Computed values

HSE06 on r²SCAN geometries run on a-InGaZnO4 cooled at a rate of 270 × 10¹² K/s, In atom (neighbours O at 2.15, 2.26, 2.30 and 2.31 Å; nearest metal Zn at 3.13 Å; 3.27 Å from the defect) with the most spin in its sphere at an O vacancy holding one H (charge 0; as H on metal; the missing O was bonded to 2 In and 1 Ga; nearest metals Ga at 1.7 Å, In at 2.3 Å, In at 3.3 Å, Ga at 3.5 Å and Zn at 3.7 Å) (remark: a learned potential made the glass; this form is never the stable one in HSE06) finished: l = 0 component of the spin population in the atom's PAW augmentation sphere = 0.259 electrons, p-projected spin density integrated over the atomic PAW sphere = 0.080 electrons, d contribution to the atomic spin moment inside the PAW sphere = 0.002 electrons
LAK on r²SCAN geometries run on amorphous InGaO_x (In/Ga = 1/1), In atom (neighbours O at 2.02, 2.15, 2.18, 2.18, 2.24 and 2.25 Å; nearest metal In at 3.13 Å; 5.2 Å from the defect) at an O vacancy holding one H (charge 0; as H on metal; the missing O was bonded to 3 Ga; nearest metals Ga at 1.8 Å, In at 2.0 Å, Ga at 2.7 Å, Ga at 3.3 Å and Ga at 3.4 Å) (remark: a learned potential made the glass; this form is never the stable one in HSE06) finished: l = 0 component of the spin population in the atom's PAW augmentation sphere = 0.002 electrons, p-projected spin density integrated over the atomic PAW sphere = 0.002 electrons, d contribution to the atomic spin moment inside the PAW sphere = 0.001 electrons
HSE06 on r²SCAN geometries run on a-InGaZnO (In:Ga:Zn = 1:3:6), Ga atom (neighbours O at 1.81, 1.81 and 1.89 Å; nearest metal Zn at 2.68 Å; 1.83 Å from the defect) with the most spin in its sphere at an O vacancy (charge +1; the missing O was bonded to 2 Ga and 2 Zn; nearest metals Ga at 1.8 Å, Zn at 2.2 Å, Zn at 2.4 Å, Ga at 3.0 Å and Zn at 3.1 Å) (remark: a learned potential made the glass; it may ionize in a larger cell; this form is never the stable one in HSE06) finished: l = 0 component of the spin population in the atom's PAW augmentation sphere = 0.096 electrons, p-projected spin density integrated over the atomic PAW sphere = 0.105 electrons, d contribution to the atomic spin moment inside the PAW sphere = 0.011 electrons
r2SCAN meta-GGA run on amorphous GaZnO_x (Ga/Zn = 1/2), Zn atom (neighbours O at 1.87, 1.87, 1.99 and 2.38 Å; nearest metal Zn at 2.75 Å; 4.68 Å from the defect) at an O vacancy (charge +1; the missing O was bonded to 1 Ga and 2 Zn; nearest metals Ga at 1.9 Å, Zn at 2.2 Å, Zn at 2.3 Å, Zn at 3.3 Å and Zn at 3.4 Å) (remark: a learned potential made the glass; this form is never the stable one in HSE06) finished: l = 0 component of the spin population in the atom's PAW augmentation sphere = 0.007 electrons, p-projected spin density integrated over the atomic PAW sphere = 0.004 electrons, d contribution to the atomic spin moment inside the PAW sphere = 0.001 electrons
r2SCAN meta-GGA run on a-InGaZnO (In:Ga:Zn = 2:1:3), O atom (neighbours Zn at 2.03 Å (which has 4 O), In at 2.08 Å (4 O), In at 2.25 Å (4 O), In at 2.31 Å (6 O); 2.71 Å from the defect) at an O vacancy (charge +1; the missing O was bonded to 2 In, 1 Ga and 1 Zn; nearest metals In at 1.9 Å, Zn at 2.2 Å, Ga at 2.3 Å, In at 2.8 Å and Zn at 3.7 Å) (remark: a learned potential made the glass; this form is never the stable one in HSE06) finished: l = 0 component of the spin population in the atom's PAW augmentation sphere = 0.007 electrons, p-projected spin density integrated over the atomic PAW sphere = 0.059 electrons
r2SCAN meta-GGA run on a-InGaZnO (In:Ga:Zn = 5:1:3), O atom (neighbours Ga at 1.83 Å (which has 3 O), In at 2.13 Å (5 O), In at 2.31 Å (5 O); 2.75 Å from the defect) at an O vacancy (charge +1; the missing O was bonded to 1 Ga and 2 Zn; nearest metals Ga at 1.8 Å, Zn at 2.0 Å, Zn at 2.2 Å, In at 2.9 Å and Ga at 3.4 Å) (remark: a learned potential made the glass; this form is never the stable one in HSE06) finished: l = 0 component of the spin population in the atom's PAW augmentation sphere = 0.003 electrons, p-projected spin density integrated over the atomic PAW sphere = 0.054 electrons
HSE06 on r²SCAN geometries run on a-InGaZnO (In:Ga:Zn = 1:1:4), Zn atom (neighbours O at 1.86, 1.90 and 2.01 Å; nearest metal Zn at 2.76 Å; 1.89 Å from the defect) at an O vacancy (charge +1; the missing O was bonded to 1 In and 3 Zn; nearest metals Zn at 1.7 Å, Zn at 1.7 Å, Zn at 1.9 Å, In at 2.4 Å and Ga at 3.6 Å) (remark: a learned potential made the glass; this form is never the stable one in HSE06) finished: l = 0 component of the spin population in the atom's PAW augmentation sphere = 0.010 electrons, p-projected spin density integrated over the atomic PAW sphere = 0.029 electrons, d contribution to the atomic spin moment inside the PAW sphere = 0.026 electrons
HSE06 on r²SCAN geometries run on a-InGaZnO (In:Ga:Zn = 2:3:1), O atom (neighbours Ga at 1.85 Å (which has 5 O), Zn at 2.11 Å (4 O), In at 2.14 Å (4 O), Zn at 2.16 Å (4 O); 3.32 Å from the defect) at an O vacancy (charge +1; the missing O was bonded to 1 In, 1 Ga and 1 Zn; nearest metals In at 1.9 Å, Zn at 2.3 Å, Ga at 2.6 Å, In at 3.0 Å and In at 3.2 Å) (remark: a learned potential made the glass; this form is never the stable one in HSE06) finished: l = 0 component of the spin population in the atom's PAW augmentation sphere = 0.004 electrons, p-projected spin density integrated over the atomic PAW sphere = 0.045 electrons
LAK on r²SCAN geometries run on a-InGaZnO (In:Ga:Zn = 2:1:2), O atom (neighbours Ga at 1.85 Å (which has 4 O), Zn at 2.02 Å (4 O), In at 2.23 Å (4 O), In at 2.34 Å (6 O); 2.58 Å from the defect) at an O vacancy (charge +1; the missing O was bonded to 1 In, 1 Ga and 1 Zn; nearest metals In at 2.1 Å, Zn at 2.2 Å, Ga at 2.5 Å, Zn at 3.4 Å and Zn at 3.5 Å) (remark: a learned potential made the glass; it may ionize in a larger cell; this form is never the stable one in HSE06) finished: l = 0 component of the spin population in the atom's PAW augmentation sphere = 0.006 electrons, p-projected spin density integrated over the atomic PAW sphere = 0.055 electrons
HSE06 on r²SCAN geometries run on amorphous InZnO_x (In/Zn = 1/2), O atom (neighbours Zn at 2.04 Å (which has 4 O), In at 2.13 Å (4 O), In at 2.22 Å (6 O), In at 2.31 Å (6 O); 2.98 Å from the defect) at an O vacancy (charge +1; the missing O was bonded to 4 In; nearest metals In at 1.9 Å, In at 2.1 Å, In at 2.5 Å, Zn at 2.9 Å and In at 2.9 Å) (remark: a learned potential made the glass; it may ionize in a larger cell; this form is never the stable one in HSE06) finished: l = 0 component of the spin population in the atom's PAW augmentation sphere = 0.008 electrons, p-projected spin density integrated over the atomic PAW sphere = 0.066 electrons
r2SCAN meta-GGA run on a-InGaZnO (In:Ga:Zn = 4:1:1), In atom (neighbours O at 2.05, 2.06, 2.06 and 2.32 Å; H at 2.35 Å; nearest metal Ga at 3.15 Å; 2.35 Å from the defect) at an O vacancy holding one H (charge 0; as H on metal; the missing O was bonded to 3 In and 1 Ga; nearest metals In at 2.1 Å, In at 2.4 Å, Ga at 2.6 Å, In at 3.0 Å and In at 3.0 Å) (remark: a learned potential made the glass; this form is never the stable one in HSE06) finished: l = 0 component of the spin population in the atom's PAW augmentation sphere = 0.011 electrons, p-projected spin density integrated over the atomic PAW sphere = 0.027 electrons, d contribution to the atomic spin moment inside the PAW sphere = 0.014 electrons
LAK on r²SCAN geometries run on amorphous GaZnO_x (Ga/Zn = 1/5), Zn atom (neighbours O at 1.94, 1.95, 2.00 and 2.08 Å; nearest metal Ga at 2.84 Å; 4.69 Å from the defect) at an O vacancy (charge +1; the missing O was bonded to 1 Ga and 3 Zn; nearest metals Ga at 1.7 Å, Zn at 1.9 Å, Zn at 2.5 Å, Zn at 2.7 Å and Ga at 3.2 Å) (remark: a learned potential made the glass; this form is never the stable one in HSE06) finished: l = 0 component of the spin population in the atom's PAW augmentation sphere = 0.002 electrons, p-projected spin density integrated over the atomic PAW sphere = 0.001 electrons, d contribution to the atomic spin moment inside the PAW sphere = 0.002 electrons
r2SCAN meta-GGA run on amorphous Ga2O3, Ga atom (neighbours O at 1.84, 1.89, 1.91 and 1.94 Å; nearest metal Ga at 2.72 Å; 1.71 Å from the defect) at an O vacancy (charge +1; the missing O was bonded to 3 Ga; nearest metals Ga at 1.7 Å, Ga at 1.7 Å, Ga at 2.5 Å, Ga at 3.1 Å and Ga at 3.1 Å) (remark: a learned potential made the glass; this form is never the stable one in HSE06) finished: l = 0 component of the spin population in the atom's PAW augmentation sphere = 0.042 electrons, p-projected spin density integrated over the atomic PAW sphere = 0.048 electrons, d contribution to the atomic spin moment inside the PAW sphere = 0.018 electrons
r2SCAN meta-GGA run on a-InGaZnO (In:Ga:Zn = 1:1:2), Zn atom (neighbours O at 1.89, 1.94 and 2.02 Å; nearest metal In at 3.04 Å; 1.84 Å from the defect) at an O vacancy (charge +1; the missing O was bonded to 2 In and 2 Zn; nearest metals Zn at 1.8 Å, In at 2.2 Å, In at 2.5 Å, Zn at 2.6 Å and Ga at 3.3 Å) (remark: a learned potential made the glass; this form is never the stable one in HSE06) finished: l = 0 component of the spin population in the atom's PAW augmentation sphere = 0.029 electrons, p-projected spin density integrated over the atomic PAW sphere = 0.034 electrons, d contribution to the atomic spin moment inside the PAW sphere = 0.014 electrons
r2SCAN meta-GGA run on amorphous InGaO_x (In/Ga = 2/1), In atom (neighbours O at 2.06, 2.09, 2.13, 2.15 and 2.18 Å; nearest metal Ga at 2.88 Å; 4.7 Å from the defect) at an O vacancy holding one H (charge 0; as H on metal; the missing O was bonded to 2 In and 1 Ga; nearest metals In at 1.9 Å, In at 2.0 Å, Ga at 2.7 Å, In at 3.4 Å and In at 3.6 Å) (remark: a learned potential made the glass; it may ionize in a larger cell; this form is never the stable one in HSE06) finished: l = 0 component of the spin population in the atom's PAW augmentation sphere = 0.004 electrons, p-projected spin density integrated over the atomic PAW sphere = 0.000 electrons, d contribution to the atomic spin moment inside the PAW sphere = 0.001 electrons
LAK on r²SCAN geometries run on a-InGaZnO (In:Ga:Zn = 1:3:2), Ga atom (neighbours O at 1.82, 1.87 and 1.88 Å; nearest metal Zn at 2.92 Å; 1.76 Å from the defect) with the most spin in its sphere at an O vacancy (charge +1; the missing O was bonded to 3 In and 1 Ga; nearest metals Ga at 1.8 Å, In at 2.4 Å, In at 2.5 Å, In at 2.6 Å and Zn at 3.0 Å) (remark: a learned potential made the glass; this form is never the stable one in HSE06) finished: l = 0 component of the spin population in the atom's PAW augmentation sphere = 0.106 electrons, p-projected spin density integrated over the atomic PAW sphere = 0.102 electrons, d contribution to the atomic spin moment inside the PAW sphere = 0.001 electrons
r2SCAN meta-GGA run on amorphous GaZnO_x (Ga/Zn = 5/1), O atom (neighbours Zn at 1.94 Å (which has 4 O), Ga at 1.96 Å (5 O), Ga at 2.06 Å (4 O), Zn at 2.16 Å (4 O); 3.0 Å from the defect) at an O vacancy holding two H (charge +1; as one H on metal and a hydroxyl; the missing O was bonded to 3 Ga; nearest metals Ga at 1.8 Å, Ga at 1.9 Å, Ga at 2.3 Å, Zn at 2.8 Å and Ga at 3.0 Å) (remark: a learned potential made the glass; this form is never the stable one in HSE06) finished: l = 0 component of the spin population in the atom's PAW augmentation sphere = 0.009 electrons, p-projected spin density integrated over the atomic PAW sphere = 0.065 electrons
r2SCAN meta-GGA run on amorphous In-Ga-Zn oxide (In:Ga:Zn = 3:1:1), In atom (neighbours O at 2.11, 2.12, 2.15 and 2.16 Å; nearest metal Zn at 3.28 Å; 2.1 Å from the defect) with the most spin in its sphere at an O vacancy holding one H (charge 0; as H on metal; the missing O was bonded to 3 In; nearest metals In at 2.0 Å, In at 2.1 Å, In at 2.1 Å, Ga at 3.5 Å and In at 3.8 Å) (remark: a learned potential made the glass; it may ionize in a larger cell; this form is never the stable one in HSE06) finished: l = 0 component of the spin population in the atom's PAW augmentation sphere = 0.141 electrons, p-projected spin density integrated over the atomic PAW sphere = 0.070 electrons, d contribution to the atomic spin moment inside the PAW sphere = 0.008 electrons
LAK on r²SCAN geometries run on amorphous In-Ga-Zn oxide (In:Ga:Zn = 5:1:6), O atom (neighbours Zn at 1.95 Å (which has 4 O), Zn at 1.98 Å (4 O), Zn at 2.04 Å (5 O), In at 2.21 Å (4 O); 3.39 Å from the defect) at an O vacancy (charge +1; the missing O was bonded to 1 In, 1 Ga and 2 Zn; nearest metals Ga at 1.9 Å, In at 2.0 Å, Zn at 2.0 Å, Zn at 2.8 Å and Zn at 2.9 Å) (remark: a learned potential made the glass; it may ionize in a larger cell; this form is never the stable one in HSE06) finished: l = 0 component of the spin population in the atom's PAW augmentation sphere = 0.004 electrons, p-projected spin density integrated over the atomic PAW sphere = 0.045 electrons
r2SCAN meta-GGA run on amorphous In-Ga oxide (In:Ga = 1:5), Ga atom (neighbours O at 1.81, 1.84, 2.01 and 2.04 Å; nearest metal Ga at 2.82 Å; 3.49 Å from the defect) at an O vacancy (charge +1; the missing O was bonded to 3 Ga; nearest metals Ga at 1.5 Å, Ga at 1.9 Å, Ga at 2.1 Å, Ga at 3.2 Å and Ga at 3.5 Å) (remark: a learned potential made the glass; this form is never the stable one in HSE06) finished: l = 0 component of the spin population in the atom's PAW augmentation sphere = 0.005 electrons, p-projected spin density integrated over the atomic PAW sphere = 0.007 electrons, d contribution to the atomic spin moment inside the PAW sphere = 0.002 electrons
LAK on r²SCAN geometries run on amorphous InGaO_x (In/Ga = 1/2), In atom (neighbours O at 2.12, 2.14, 2.18, 2.21, 2.26 and 2.57 Å; nearest metal Ga at 3.22 Å; 5.01 Å from the defect) at an O vacancy holding one H (charge 0; as H on metal; the missing O was bonded to 2 In and 1 Ga; nearest metals In at 1.8 Å, Ga at 1.9 Å, In at 2.4 Å, Ga at 3.2 Å and Ga at 3.3 Å) (remark: a learned potential made the glass; it may ionize in a larger cell; this form is never the stable one in HSE06) finished: l = 0 component of the spin population in the atom's PAW augmentation sphere = 0.003 electrons, p-projected spin density integrated over the atomic PAW sphere = 0.000 electrons, d contribution to the atomic spin moment inside the PAW sphere = 0.000 electrons
HSE06 on r²SCAN geometries run on a-InGaZnO (In:Ga:Zn = 1:4:1), Ga atom (neighbours O at 1.87, 1.95, 1.97, 1.97, 2.11 and 2.29 Å; nearest metal Ga at 2.89 Å; 4.45 Å from the defect) at an O vacancy (charge +1; the missing O was bonded to 1 In and 1 Ga; nearest metals Ga at 1.9 Å, In at 1.9 Å, Ga at 2.7 Å, Zn at 3.0 Å and Ga at 3.6 Å) (remark: a learned potential made the glass; this form is never the stable one in HSE06) finished: l = 0 component of the spin population in the atom's PAW augmentation sphere = 0.002 electrons, p-projected spin density integrated over the atomic PAW sphere = 0.002 electrons, d contribution to the atomic spin moment inside the PAW sphere = 0.001 electrons
r2SCAN meta-GGA run on In2O3 with an amorphous structure, In atom (neighbours O at 2.08, 2.08, 2.21 and 2.37 Å; nearest metal In at 3.06 Å; 2.01 Å from the defect) with the most spin in its sphere at an O vacancy (charge +1; the missing O was bonded to 4 In; nearest metals In at 2.0 Å, In at 2.3 Å, In at 2.4 Å, In at 2.8 Å and In at 4.0 Å) (remark: a learned potential made the glass; it may ionize in a larger cell; this form is never the stable one in HSE06) finished: l = 0 component of the spin population in the atom's PAW augmentation sphere = 0.107 electrons, p-projected spin density integrated over the atomic PAW sphere = 0.066 electrons, d contribution to the atomic spin moment inside the PAW sphere = 0.002 electrons
r2SCAN meta-GGA run on amorphous GaZnO_x (Ga/Zn = 1/1), H atom (neighbours Zn at 1.67 Å (which has 3 O), Zn at 1.90 Å (4 O); nearest O at 2.24 and 2.54 Å) at interstitial H (charge 0; as H on metal; nearest metals Zn at 1.7 Å, Zn at 1.9 Å, Ga at 3.1 Å, Zn at 3.4 Å and Ga at 3.6 Å) (remark: a learned potential made the glass; the structure isn't a minimum in HSE06; this form is never the stable one in HSE06) finished: l = 0 component of the spin population in the atom's PAW augmentation sphere = 0.179 electrons